Calculated properties

When LiCu2Si (Fm-3m) (relaxed using the r2SCAN functional) is calculated with DFT (PBEsol), the Fermi velocity averaged over the Fermi surface is 10.9 ×10⁵ m/s. When a Zn–Fe defect pair (Zn_Si–Fe_i) in Si (charge -1, spin 3/2, about C3v symmetry, nucleus: Zn with 4 Si at 2.29 to 2.42 Å and 1 Fe at 2.46 Å, part of the defect, 2.46 Å from the atom with the most spin) is calculated with hybrid DFT (HSE06) (remark: the isotropic part lacks core polarization), the ⁶⁷Zn principal hyperfine coupling constant (smallest in magnitude) is -3.01 MHz, the intermediate-magnitude principal value of the ⁶⁷Zn hyperfine tensor is -3.01 MHz and the zinc-67 hyperfine interaction along the principal axis of strongest coupling is -4.30 MHz. When atomic H adsorbed on chlorinated monoclinic HfO2(-111), with 2.3 terminal Cl and 6.9 bridging Cl per nm² (surface concentration 0.76E14 cm-2) is calculated with r2SCAN+rVV10, the q_ads (Bader, net) is 0.37 e, the change in vacuum level on adsorption is -0.26 eV and the magnitude of the net Hirshfeld spin moment on the adsorbate is 0.00 μ_B. We ran DFT (LDA) on SrTiO3 with the perovskite structure (fully relaxed, space group I4/mcm) (remark: this method missed its lab check) and found that its calculated bandgap energy is 2.0 eV. We ran r2SCAN+rVV10 on the etch step (*N)2(*NH)GeF + HF(g) + H2O(g) → (*N)2GeF2···*NH2 + H2O(g) (HF adding across the Ge-N back bond (to *NH), with H2O as the proton's relay; Ge in place of the reacting Si atom) on β-Si3N4(0001) slab capped with 6.0 NH2/nm² and 6.0 NH/nm² (1.50 nm² slab model) and found that its Ge-F distance at the transition state (a bond that the reaction forms) is 3.21 Å, its O-H distance at the transition state (a bond that the reaction forms) is 1.25 Å, its N-H distance at the transition state (a bond that the reaction forms) is 1.16 Å, its scissile F–H bond length in the transition structure is 1.11 Å, its scissile O–H bond length in the transition structure is 1.45 Å and its lower limit of the transition-state imaginary vibrational frequency is 486 cm^-1. We ran r2SCAN + Kubo-Greenwood on PBEsol geometries on randomly distributed substitutional Si on Ni sites in Ni2Si (Pnma) (c = 12.0/100 per lattice site, or 18% relative to Ni sites only, static ions, directional average) (remark: not checked against measurements; many defects may have changed form on relaxing; a cell changed shape, which a film might not allow) and found that its ρ0 is 90.2 μΩ·cm and its residual resistivity per unit defect concentration is 7.5 μΩ cm per % of sites. When atomic Al adsorbed on Al/Ni-terminated NiAl(110) precovered with 12.8 Al per nm² (lateral cell area: 0.94 nm²) is calculated with rev-vdW-DF2, the total net Bader charge summed over the adsorbate atoms is -0.01 e, the change in work function due to adsorption is -0.22 eV and the highest harmonic vibrational frequency of the adsorbate is 264 cm^-1. When the reaction O-H* + Ru(PhEt)(Et-chd) → O-Ru(PhEt)(Et-chd·H)* (Ru(PhEt)(Et-chd) = (1-ethyl-1,4-cyclohexadiene)(ethylbenzene)ruthenium) at a full inhibitor layer of bis(dimethylamino)dimethylsilane (bound by SiMe2(NMe2)2 + H* → SiC4H12N* + C2H7N; 2.1 per nm²) on amorphous SiO2 with 4.1 OH per 100 Å² of surface (slab cell with a surface area of 1.45 nm²) is calculated with HSE06-D3(BJ)//r2SCAN+rVV10 (remark: not checked against measurements; a structure isn't fully relaxed; from a constrained structure, not a true saddle; includes a rearrangement of the surface; one patch of a glass that a learned potential made; the slab has a lower form), the saddle-point energy relative to the isolated reactants is 3.25 eV, the activation energy from the adsorbed state is 4.18 eV and the transition-state energy difference between the inhibited and uninhibited surfaces (inhibited − uninhibited, each at its best site) is 4.06 eV. When cleavage through a sheet of Y on Co sites in the (0001) plane of Co (P63/mmc) (4.78 Y per nm² or 1 per 4 primitive cells of the plane, neutral cell, cut between atomic planes 1.98 Å apart) is calculated with DFT (PBEsol), the cleavage stress σ at an opening of 0.25 Å (unrelaxed) is 22.1 GPa, the cleavage stress σ at an opening of 0.45 Å (unrelaxed) is 28.2 GPa, the cleavage stress σ at an opening of 0.57 Å (unrelaxed) is 28.9 GPa, the cleavage stress σ at an opening of 0.65 Å (unrelaxed) is 28.7 GPa, the cleavage stress σ at an opening of 0.9 Å (unrelaxed) is 25.5 GPa and the cleavage stress σ at an opening of 1.4 Å (unrelaxed) is 16.3 GPa. We ran DFT (r2SCAN) on a Zn atom (bonded to 4 O; 3.55 Å from the defect) at an O vacancy (charge 0; the missing O was bonded to 1 Ga and 2 Zn; nearest metals Ga at 1.5 Å, Zn at 1.6 Å, Zn at 2.0 Å, Ga at 3.1 Å and Zn at 3.6 Å) in amorphous gallium zinc oxide with an atomic Ga:Zn ratio of 1:2 (remark: not checked against measurements; a learned potential made the glass; with the core hole its sign may differ) and found that its initial-state ΔBE(Zn 1s) vs. the Zn mean in the defect-free film is 0.28 eV and its initial-state zinc 1s core-electron binding energy minus that of the same atom without the defect is -0.01 eV. We ran B2GP-PLYP-D3(BJ)//ωB97X-D3(BJ) on the NH⁻ + Cl dissociation channel of electron attachment to an isolated NHCl molecule (remark: not checked against measurements) and found that its thermochemical threshold at 0 K is 2.28 eV. We ran PBEsol ΔSCF on r2SCAN+rVV10 geometries on an O atom (in ClMoO2; bonded to Mo) of the adsorbed product of the step MoO2Cl2 → MoO2Cl* + Cl* on clean anatase TiO2(101) surface (areal coverage of 0.86 per square nanometer) (remark: not checked against measurements; the product may have lower forms) and found that its O 1s core-level shift (CLS) from the line of O bound to Mo in gas-phase MoO2Cl2 is -1.66 eV.